{"formula": "Tl2ICl", "sg": "Amm2", "case": "+1% biaxial strain in the (001) plane", "xc": "optB88-vdW", "calculated Eg [eV]": 1.67}
{"formula": "Sr2CoO3", "sg": "#71", "xc": "GGA-PBEsol", "formation energy [eV per atom]": -2.21}
{"formula": "SnPt3S8", "sg": "C2/m", "xc": "r2SCAN+D3(BJ)-ATM+SOC", "V/N [A^3/atom]": 20.2}
{"formula": "rock-salt SrSe", "sg": "Fm-3m", "case": "-2.4% biaxial strain in the (001) plane", "xc": "r2SCAN+D3(BJ)", "calculated minimum vertical band gap [eV]": 3.109, "observed": "unstrained SrSe (NaCl type, Fm-3m): smallest direct gap = 4.47 eV (single crystal, 2 K, direct gap at X point)"}